DFT results

Crystal & Case & Functional & Remark & Result \\
\hline
NF$_3$ adsorption on chlorinated rutile-phase TiO$_2$(110) (2.6 Cl_t and 2.6 Cl_br per nm²) & molecularly adsorbed at 0.87 per nm² & rev-vdW-DF2//r2SCAN+rVV10 & not checked against measurements; depends on the slab's thickness & ΔE$_{ads}$ (negative means binding) -0.33 eV \\
(CH3)2NNH2 adsorbed on Ir(111) precovered with 2.9 CH2CHCH2 per nm² & 1.03 nm² cell & r2SCAN+rVV10//rev-vdW-DF2 & the same calculation in rev-vdW-DF2 missed its lab check on clean surfaces & binding energy to the surface (negative if bound) -1.37 eV; adsorption energy penalty vs. the clean surface (positive = weaker binding) 0.82 eV \\
CO adsorbed on Al/Rh-terminated RhAl(110) precovered with 4.0 Al(CH3) per nm² & 1.01 nm² cell & r2SCAN+rVV10//rev-vdW-DF2 & the same calculation in rev-vdW-DF2 missed its lab check on clean surfaces & binding energy to the surface (negative if bound) -2.05 eV; adsorption energy penalty vs. the clean surface (positive = weaker binding) 0.02 eV \\
Si(OEt)4 adsorbed on a free monolayer of WS2 & coverage 0.72 per nm², intact & r2SCAN+rVV10 & not checked against measurements & ΔE$_{ads}$ (negative means binding) -0.72 eV \\
BCl$_3$/AlN(0001) with OH and H$_2$O on the top-layer Al atoms in a 3:1 ratio & molecularly adsorbed at 1.00 per nm² & RPBE-D3//r2SCAN+rVV10 & not checked against measurements; the slab has an unscreened polarization field; the surface is metastable, as it has a lower form; a bond of the surface opens & ΔE$_{ads}$ (negative means binding) -1.37 eV \\
CoCp2 adsorbed on bare NiSi(010), in the setting Pnma, whose b is the shortest axis & molecularly adsorbed at 0.89 per nm² & vdW-DF2 & not checked against measurements; the slab relaxes otherwise than in r2SCAN+rVV10; partly dissociated, with a bond stretched by over 18%; the thin slab distorts; the surface is metastable, as it has a lower form; a bond of the surface opens & ΔE$_{ads}$ (negative means binding) -1.30 eV \\
C$_2$H$_6$ adspecies on the Al termination of Ni$_2$Al$_3$(10-11) & - & optB88-vdW//rev-vdW-DF2 & the same calculation in rev-vdW-DF2 missed its lab check & binding energy to the surface (negative if bound) -0.27 eV; ΔE$_f$ [CH$_4$(g)/H$_2$(g) reference] 0.44 eV \\
aniline adsorbed on bare monoclinic ZrO2(001) & coverage 0.93 per nm², intact & r2SCAN+rVV10 & the surface is metastable, as it has a lower form & ΔE$_{ads}$ (negative means binding) -1.54 eV \\
Ti(CH$_3$)Cl$_3$ adspecies on the Al termination of Al$_3$Ti(110) & - & optB88-vdW//rev-vdW-DF2 & the same calculation in rev-vdW-DF2 missed its lab check & binding energy to the surface (negative if bound) -2.25 eV; ΔE$_f$ [Ti(s), CH$_4$(g), HCl(g), H$_2$(g) reference] -5.42 eV \\
N2O adsorbed on chlorinated monoclinic HfO2(-111), with 2.3 terminal Cl and 6.9 bridging Cl per nm² & coverage 0.76 per nm², intact & RPBE-D3//r2SCAN+rVV10 & not checked against measurements & ΔE$_{ads}$ (negative means binding) -0.19 eV \\
MoCp2Cl2 adsorbed on Mo(110) precovered with 11.4 H per nm² & slab area 1.75 × 10⁻¹⁴ cm² per cell & RPBE//rev-vdW-DF2 & the same calculation in rev-vdW-DF2 missed its lab check on clean surfaces; an adsorbed state may be short-lived & binding energy to the surface (negative if bound) -0.62 eV \\
atomic Cl adsorbed on Si-terminated tetragonal WSi2(112) precovered with 4.0 N(CH3)2 per nm² & 1.24 nm² cell & optB88-vdW//rev-vdW-DF2 & the same calculation in rev-vdW-DF2 missed its lab check on clean surfaces & binding energy to the surface (negative if bound) -3.73 eV; adsorption energy penalty vs. the clean surface (positive = weaker binding) 0.07 eV \\
SiHCl$_3$ at Ni-terminated Ni$_2$Si(100) (δ phase, b < a < c axis convention) precovered by 5.7 Cl per nm² & slab area 1.05 × 10⁻¹⁴ cm² per cell & rev-vdW-DF2 & this method missed its lab check on clean surfaces & binding energy to the surface (negative if bound) -0.92 eV \\
CuCl adsorbed on η2-CuAl(001) terminated by Al and Cu (axes b < c < a) & - & rev-vdW-DF2 & this method missed its lab check & binding energy to the surface (negative if bound) -3.52 eV; ΔE$_f$ (vs. Cu(s), HCl(g), H$_2$(g)) -1.43 eV \\
AlH$_2$I on Al/Cu-terminated θ-CuAl$_2$(101) & - & r2SCAN+rVV10//rev-vdW-DF2 & the same calculation in rev-vdW-DF2 missed its lab check & binding energy to the surface (negative if bound) -1.82 eV; ΔE$_f$ (vs. Al(s), HI(g), H$_2$(g)) -1.81 eV \\
HBr/fluorinated rutile-GeO$_2$(110) (F_t 5.6 nm⁻², F_br 5.6 nm⁻²) & molecularly adsorbed at 0.93 per nm² & r2SCAN+rVV10 & not checked against measurements; depends on the slab's thickness & ΔE$_{ads}$ (negative means binding) -0.27 eV \\